Calculated properties

| formula | system | method | remark | ¹⁷O quadrupole coupling C_Q (eQV_zz/h) [MHz] |
|---|---|---|---|---|
| In-Zn-O in the amorphous phase (In:Zn at. ratio 1:5) | O atom (bonded to 4 Zn; 3.23 Å from the defect) at interstitial H (charge -1; as H on metal; nearest metals Zn at 1.6 Å, Zn at 1.7 Å, Zn at 2.7 Å, Zn at 2.7 Å and Zn at 2.8 Å) | LAK on r²SCAN geometries | such values missed their lab check; a learned potential made the glass; usually not the lowest form at this charge; the sign means little, as η is near 1 | 2.15 |